DFT results

Task: estimate the PET-OMat-S (machine-learned potential) result for a (11-20)-oriented surface of CdSiCTe (space group R3m) (3.9 Å film).
Answer: surface energy 0.34 J/m²

Task: estimate the DFT-PBEsol result for the (110) surface of TiTaGe2Si2 (space group F222) (4.2 Å film).
Answer: surface energy 1.51 J/m²

Q: What does PBE+D3 give for the (11-20) surface of LaAgO2 (space group R-3m) (7.6 Å film) (remark: doubtful: it includes the strain energy of another functional's geometry)?
A: The surface energy is 0.98 J/m².

Task: estimate the DFT-PBEsol result for the (100) surface of Cd2ZnS2Se (space group I-4m2) (6.1 Å film).
Answer: surface energy 0.45 J/m²

Task: estimate the optB88-vdW result for a (001)-oriented surface of TiGe2O6 (space group C2) (5.9 Å film) (remark: doubtful: it includes the strain energy of another functional's geometry).
Answer: surface energy 1.49 J/m²

Q: What does DFT-PBEsol give for a (010)-oriented surface of Tl3AsSe2S (space group Cm) (14.4 Å film)?
A: The surface energy is 0.26 J/m².

Q: What does PET-OMat-S (machine-learned potential) give for a (010)-oriented surface of ordered PbS0.8Se0.2 (space group C2/m) (4.3 Å film)?
A: The surface energy is 0.18 J/m².

Q: What does DFT-r2SCAN give for the (001) surface of CoCu (space group P2/m) (18.2 Å film) (remark: doubtful: it includes the strain energy of another functional's geometry)?
A: The surface energy is 1.83 J/m².